crystal; system; method; remark; quadrupole coupling C_Q of ¹⁷O [MHz]
amorphous InGaZnO4 quenched at 270 K/ps; O atom (bonded to 2 Ga and 2 Zn at 1.94 to 2.08 Å), melt-quench model no. 7, without defects; LAK on r2SCAN geometries; "such values missed their lab check; a learned potential made the glass"; 2.69